Calculated properties

When a W–S defect pair (W(Hf)–S(O)) in baddeleyite-type hafnium(IV) oxide (q = -1, S = 3/2, 3-fold coordinated O site with a mean Hf–O distance of 2.08 Å, approximate C1 symmetry) is calculated with HSE06, the net spin on all the Hf atoms is 0.14 electrons, the net spin on all the O atoms is 0.59 electrons, the net spin on all the S atoms is 0.08 electrons and the net spin on all the W atoms is 2.20 electrons.